Computed values

| compound | space group | case | theory | remark | binding energy of the lowest-energy configuration found (positive = attractive) [eV] |
|---|---|---|---|---|---|
| Cu | Fm-3m | F-H pair (F on Cu's site and interstitial H), 108-site supercell | RPBE on rescaled r²SCAN geometries | not checked against measurements | 0.236 |